Simulation summary

Calculations on Sc2GeTe4 [C2/m] with r²SCAN+rVV10 shifted to the HSE06 gap yield a RI (λ = 589 nm, ⊥ ab plane) of 4.51, a n$_a$(589 nm) of 5.50 and a refractive index along the b axis at 589 nm of 5.75.

With r²SCAN shifted to the HSE06 gap, we obtain for NaTlCd$_2$O$_4$ [I4/mmm] a refractive index perpendicular to the c axis at 589 nm of 2.61 and a n$_c$(589 nm) of 2.51.

With r²SCAN+rVV10 shifted to the HSE06 gap, we obtain for C12H22O4Pb [P-1] a refractive index at 589 nm in a direction 43° from the a axis of 1.66, a 589 nm refractive index for polarization 46° off the c-axis of 1.66 and a 589 nm refractive index for polarization 44° off the c-axis of 1.69.

Calculations on CsVO$_2$(SO$_4$) [Pbcm] with r²SCAN shifted to the HSE06 gap yield a n$_a$(589 nm) of 1.80, a refractive index along the b axis at 589 nm of 1.79 and a n$_c$(589 nm) of 1.95.

With r²SCAN shifted to the HSE06 gap, we obtain for K3NaAg2H6 [P-3m1] a refractive index perpendicular to the c axis at 589 nm of 1.86 and a n$_c$(589 nm) of 1.81.

With r²SCAN shifted to the HSE06 gap, we obtain for CaAgAsO$_4$ [Cmcm] a n$_a$(589 nm) of 1.82, a refractive index along the b axis at 589 nm of 1.87 and a n$_c$(589 nm) of 1.86.

With r²SCAN+rVV10 shifted to the HSE06 gap, we obtain for C$_{10}$H$_{14}$CuN$_2$O$_6$Se [P$\bar{1}$] a refractive index at 589 nm in a direction 31° from the a axis of 1.57, a 589 nm refractive index for polarization 11° off the c-axis of 1.89 and a n (λ = 589 nm, E at 47° to b) of 2.00.

Calculations on SnF$_3$ [C2/c] with r²SCAN shifted to the HSE06 gap yield a refractive index along the b axis at 589 nm of 1.63, a 589 nm refractive index for polarization 6° off the c-axis of 1.65 and a refractive index at 589 nm for light polarized almost perpendicular to the bc plane of 1.66.